Task: estimate the PBE0-D3(BJ)/SMD//B3LYP-D4 result for the aqueous In–P oxidation reaction between H2O2 and the In(OH)2(H2O)–PH2 molecular cluster model of InP (3 more waters included explicitly, 1 mol dm⁻³ etchant, oxidation proceeds stepwise) (remark: this method missed its lab check; the change with temperature is unreliable; B3LYP-D4 and ωB97M-V disagree, so the saddle may be misplaced; the metal has fewer neighbors than in many solids, so may react far more easily than its film; the metal may hold too few waters; ωB97M-V's barriers on metals are below measured ones).
Answer: log10 of the pseudo-first-order Eyring rate constant per bond in s⁻¹ at 80 °C and 1 mol/L etchant -2.5

Task: estimate the PBE0-D3(BJ)/SMD//B3LYP-D4 result for the aqueous cleavage of the Si-Si bond of SiH2(NH2)-SiH3 (a cluster model of silicon-rich nitride) by F⁻ (associative pathway, 3 additional explicit waters, etchant concentration 1 mol/L) (remark: this method missed its lab check; the change with temperature is unreliable).
Answer: log10 of the pseudo-first-order Eyring rate constant per bond in s⁻¹ at 80 °C and 1 mol/L etchant 0.8

Task: estimate the LC-ωPBE-D3(BJ)/SMD//B3LYP-D4 result for Si-O bond cleavage in Si(C6H5)(OH)2-OSiH3 by HF2⁻ in water (cluster model of a low-k film or silane monolayer) (associative pathway, 3 additional explicit waters, etchant concentration 1 mol/L) (remark: this method missed its lab check; the change with temperature is unreliable).
Answer: log10 of the pseudo-first-order Eyring rate constant per bond in s⁻¹ at 80 °C and 1 mol/L etchant 3.9

Task: estimate the r2SCAN-D4/SMD//B3LYP-D4 result for the aqueous cleavage, by acid hydrolysis with H3O⁺, of the Zr-O bond of Zr(OSiH3)2(OH)-OSiH3 in a cluster model of zirconium silicate (hydrolytic pathway, 1 M etchant, 3 added explicit waters) (remark: this method missed its lab check; the change with temperature is unreliable; the metal has fewer neighbors than in many solids, so may react far more easily than its film; the metal may hold too few waters; ωB97M-V's barriers on metals are below measured ones; forms with a further bridge, which can be much lower, were left out).
Answer: log10 of the pseudo-first-order Eyring rate constant per bond in s⁻¹ at 80 °C and 1 mol/L etchant 5.5 and log10 of the pseudo-first-order Eyring rate constant per bond in s⁻¹ at 160 °C and 1 mol/L etchant 7.1

Q: What does DLPNO-CCSD(T)/CBS//B3LYP-D4 plus ωB97M-V/SMD solvation give for the reaction in which HO2⁻ in water oxidizes the silicon–silicon bond of the Si model cluster SiF3-SiH2OH (3 more waters included explicitly, 1 mol dm⁻³ etchant, oxidation proceeds stepwise) (remark: this method missed its lab check; the change with temperature is unreliable)?
A: The log10 of the pseudo-first-order Eyring rate constant per bond in s⁻¹ at 80 °C and 1 mol/L etchant is 3.0.

Task: estimate the ωB97M-V/C-PCM//B3LYP-D4 result for aqueous-phase scission of the silicon–germanium bond in Si(GeH3)(OH)2-GeH3 (a molecular model for SiGe) by the HF2⁻ ion (associative pathway, 4 additional explicit waters, etchant concentration 1 mol/L) (remark: this method missed its lab check; the change with temperature is unreliable; ωB97M-V's barriers for Ge and SiGe are far above those from measured etch rates).
Answer: log10 of the pseudo-first-order Eyring rate constant per bond in s⁻¹ at 80 °C and 1 mol/L etchant 5.6

Task: estimate the ωB97M-V/SMD//B3LYP-D4 result for H3PO4-mediated Si–O bond hydrolysis in Si(OH)3–OSi(OH)F2 (SiO2 cluster model) in water (associative pathway, 3 additional explicit waters, etchant concentration 1 mol/L) (remark: this method missed its lab check; the change with temperature is unreliable).
Answer: log10 of the pseudo-first-order Eyring rate constant per bond in s⁻¹ at 80 °C and 1 mol/L etchant 0.2 and log10 of the pseudo-first-order Eyring rate constant per bond in s⁻¹ at 160 °C and 1 mol/L etchant 0.2

Task: estimate the DLPNO-CCSD(T)/CBS//B3LYP-D4 plus ωB97M-V/SMD solvation result for the aqueous cleavage of the Si-H bond of Si(SiH3)2F-H (a cluster model of silicon) by NH2O⁻ (3 further explicit waters, etchant at 1 mol/L, associative path) (remark: this method missed its lab check; the change with temperature is unreliable).
Answer: log10 of the pseudo-first-order Eyring rate constant per bond in s⁻¹ at 80 °C and 1 mol/L etchant 0.1

Task: estimate the ωB97M-V/C-PCM//B3LYP-D4 result for the aqueous cleavage of the Si-O bond of Si(OH)F2-OSiH3 (a cluster model of SiO2) by water (no further explicit waters, etchant at 1 mol/L, associative path) (remark: this method missed its lab check; the change with temperature is unreliable).
Answer: log10 of the Eyring rate constant per bond (s⁻¹) in pure water at 80 °C -5.9 and log10 of the Eyring rate constant per bond (s⁻¹) in pure water at 160 °C -3.4

Q: What does LC-ωPBE-D3(BJ)/SMD//B3LYP-D4 give for HF attack on a MoO2(OH)-OMoO2OH cluster representing MoO3 with Mo–O bond rupture in aqueous medium (4 additional explicit waters, etchant concentration 1 mol/L, via initial coordination of the entering group to the metal) (remark: this method missed its lab check; the change with temperature is unreliable; the metal has fewer neighbors than in many solids, so may react far more easily than its film; the metal may hold too few waters; ωB97M-V's barriers on metals are below measured ones; forms with a further bridge, which can be much lower, were left out)?
A: The log10 of the pseudo-first-order Eyring rate constant per bond in s⁻¹ at 80 °C and 1 mol/L etchant is 4.7.

Q: What does PBE0-D3(BJ)/SMD//B3LYP-D4 give for NH3 attack on a Si(OSiH3)3-OH cluster representing SiO2 with Si–O bond rupture in aqueous medium (associative pathway, 3 additional explicit waters, etchant concentration 1 mol/L) (remark: this method missed its lab check; the change with temperature is unreliable)?
A: The log10 of the pseudo-first-order Eyring rate constant per bond in s⁻¹ at 80 °C and 1 mol/L etchant is -8.1.

Task: estimate the DLPNO-CCSD(T)/CBS//B3LYP-D4 plus ωB97M-V/SMD solvation result for Ge–Si bond cleavage in GeH3-SiH3 (a cluster model of SiGe) by aqueous F⁻ in the presence of NH4⁺ (explicit solvation by 3 extra waters, 1 molar etchant in preassociated form, direct channel, not via an adduct) (remark: this method missed its lab check; the change with temperature is unreliable; rough, as its top isn't a saddle; ωB97M-V's barriers for Ge and SiGe are far above those from measured etch rates).
Answer: common logarithm of the transition-state theory (TST) rate per bond per second with 1 molar pre-associated etchant at 80 °C -14.6